Sr<sub>2</sub>IrInN (space group #123); DFT-r2SCAN; electron occupation of the 5d subshell per iridium atom: 7.7; barycentre of the filled part of the Ir 5d band referenced to the Fermi energy: -2.96 eV; electron occupation of the 5s subshell per indium atom: 1.6; barycentre of the filled part of the In 5s band referenced to the Fermi energy: -5.47 eV; electron occupation of the 5p subshell per indium atom: 2.6; barycentre of the filled part of the In 5p band referenced to the Fermi energy: -1.42 eV
LiO2 (space group Pbca); DFT-r2SCAN; electron occupation of the 2p subshell per oxygen atom: 4.3; DOS-weighted average of E − E<sub>VBM</sub> over occupied O 2p states: -4.65 eV
C<sub>16</sub>H<sub>17</sub>N<sub>3</sub>O<sub>4</sub> (space group #2); r2SCAN+rVV10; electron occupation of the 2p subshell per nitrogen atom: 2.9; DOS-weighted average of E − E<sub>VBM</sub> over occupied N 2p states: -5.93 eV
Cs3RbAg2P2 (space group Pm); r2SCAN+rVV10; electron occupation of the 5p subshell per cesium atom: 5.9; DOS-weighted average of E − E<sub>VBM</sub> over occupied Cs 5p states: -9.74 eV; electron occupation of the 4p subshell per rubidium atom: 6.0; DOS-weighted average of E − E<sub>VBM</sub> over occupied Rb 4p states: -12.47 eV; electron occupation of the 4d subshell per silver atom: 9.8; DOS-weighted average of E − E<sub>VBM</sub> over occupied Ag 4d states: -4.19 eV
Na<sub>2</sub>LiTiF<sub>6</sub> (space group #14); r2SCAN+U; electron occupation of the 3d subshell per titanium atom: 2.0; DOS-weighted average of E − E<sub>VBM</sub> over occupied Ti 3d states: -3.75 eV; electron occupation of the 2p subshell per fluorine atom: 5.7; DOS-weighted average of E − E<sub>VBM</sub> over occupied F 2p states: -5.67 eV
Ba7Sr5Mo4N16 (space group P21); DFT-r2SCAN; electron occupation of the 5p subshell per barium atom: 5.9; DOS-weighted average of E − E<sub>VBM</sub> over occupied Ba 5p states: -11.90 eV; electron occupation of the 4d subshell per molybdenum atom: 4.2; DOS-weighted average of E − E<sub>VBM</sub> over occupied Mo 4d states: -2.93 eV; electron occupation of the 2p subshell per nitrogen atom: 4.4; DOS-weighted average of E − E<sub>VBM</sub> over occupied N 2p states: -1.44 eV
Sc<sub>12</sub>Ni<sub>6</sub>Sn (space group #204); DFT-r2SCAN; electron occupation of the 5p subshell per tin atom: 3.6; barycentre of the filled part of the Sn 5p band referenced to the Fermi energy: -2.47 eV
AuRh2Te3Y6 (space group C2/m); r2SCAN+rVV10; electron occupation of the 5s subshell per tellurium atom: 1.7; barycentre of the filled part of the Te 5s band referenced to the Fermi energy: -11.86 eV; electron occupation of the 5p subshell per tellurium atom: 4.6; barycentre of the filled part of the Te 5p band referenced to the Fermi energy: -3.44 eV
TlGeBrF<sub>6</sub> (space group #1); DFT-r2SCAN; electron occupation of the 4p subshell per germanium atom: 0.7; DOS-weighted average of E − E<sub>VBM</sub> over occupied Ge 4p states: -4.78 eV; electron occupation of the 4p subshell per bromine atom: 5.0; DOS-weighted average of E − E<sub>VBM</sub> over occupied Br 4p states: -0.90 eV; electron occupation of the 2p subshell per fluorine atom: 5.6; DOS-weighted average of E − E<sub>VBM</sub> over occupied F 2p states: -2.85 eV
Ba<sub>2</sub>AuGa (space group #160); r2SCAN+rVV10; electron occupation of the 4p subshell per gallium atom: 3.0; barycentre of the filled part of the Ga 4p band referenced to the Fermi energy: -1.94 eV
Ca<sub>2</sub>Zn<sub>17</sub> (space group #166); DFT-r2SCAN; electron occupation of the 3d subshell per zinc atom: 10; barycentre of the filled part of the Zn 3d band referenced to the Fermi energy: -7.72 eV
Gd<sub>6</sub>Co<sub>2</sub>Al (space group #71); DFT-r2SCAN; electron occupation of the 3p subshell per aluminum atom: 2.4; barycentre of the filled part of the Al 3p band referenced to the Fermi energy: -1.48 eV